Simulation summary

r²SCAN predicts that Zn on Si's site in 3C-SiC (space group F-43m) (net spin 2 μB at charge 0 and 1 μB at charge -1) (remark: the carrier changes its orbital on the way; from an extrapolated curve; such barriers missed their lab check, and real ones can be far lower) has an electron capture barrier Eb (classical, CCD, initial charge state q = 0) of 1.57 eV, a Marcus barrier for electron capture in charge state 0 of 1.06 eV, a classical barrier for hole capture at charge state -1 (configuration-coordinate diagram) of 0.23 eV and a Marcus barrier height for hole trapping at the defect with charge -1 of 0.14 eV.
r²SCAN predicts that the F_O-Ti_Hf complex in monoclinic HfO2 (on the O site with 3 Hf neighbours at a mean 2.08 Å, net spin 0 μB at charge +1 and 1 μB at charge 0, in a metastable form at charge 0) (remark: from an extrapolated curve; such barriers missed their lab check, and real ones can be far lower) has an electron capture barrier Eb (classical, CCD, initial charge state q = +1) of 0.13 eV.
HSE06 predicts that Sb on Si's site next to Te on Si's site in diamond cubic Si (space group Fd-3m) (net spin 1 μB at charge +2 and 0 μB at charge +1) (remark: it has rearranged away from the named sites; the pair isn't bound at some charges; one vibration describes it poorly; such barriers missed their lab check, and real ones can be far lower) has a classical barrier for hole capture at charge state +1 (configuration-coordinate diagram) of 0.09 eV and a Marcus barrier height for hole trapping at the defect with charge +1 of 0.02 eV.
r²SCAN gives Na on Al's site in wurtzite AlN (space group P63mc) (net spin 3 μB at charge +1 and 2 μB at charge 0) (remark: the spin is unsure; from an extrapolated curve; such barriers missed their lab check, and real ones can be far lower) a classical barrier for hole capture at charge state 0 (configuration-coordinate diagram) of 0.00 eV.